Compound & Symmetry & Case & Functional & Remark & Result \\
\hline
ZnTe, doped with 10^18.3 cm⁻³ As, grown at 700 °C with anion share 0.25 & - & - & VASP (PBEsol) & an upper limit & log10 of the number of compensating elementary charges per cm³ 12 \\
RbBF$_4$ & #216 & - & r2SCAN & - & ρ 2.88 g/cc; E$_{coh}$ 4.96 eV atom⁻¹ \\
Ag$_5$Ga$_5$Te$_6$S$_4$ & #21 & - & HSE06 & - & computed bandgap energy 1.29 eV \\
PrThAl4 & P6/mmm & - & r2SCAN & - & ρ 5.57 g/cc; ΔE vs. competing phases 14 meV/atom; density of states at the Fermi energy 0.42 per eV per atom \\
Na$_2$O$_2$ & #194 & H$_{\mathrm{i}}$ & r2SCAN, against HSE06's band edges & - & donor ionization energy 3.90 eV; acceptor level of interstitial hydrogen above the valence-band maximum 1.29 eV; ionization energy of the deepest defect level, measured from the nearer band edge 1.29 eV \\
germanium containing 10^19.45 zinc atoms per cm³ and grown at 425 °C & - & - & our DFT code (r2SCAN) & - & log₁₀ of the hole density in cm⁻³ 19.46; acceptor binding energy 0.0203 eV; dopant supersaturation 0.289 eV \\
HfW & Pm-3m & - & PBE & - & E$_{form}$ 0.21 eV atom⁻¹ \\
CdTe with 10^17.75 silver dopant atoms per cubic centimetre, synthesized at 1000 °C with the anion share set to 0.2 & - & - & our DFT code (r2SCAN) & - & log₁₀ of the hole density in cm⁻³ 17.80; acceptor binding energy 0.0701 eV; log10 of the solubility limit in cm⁻³ 19.21; dopant supersaturation -0.503 eV \\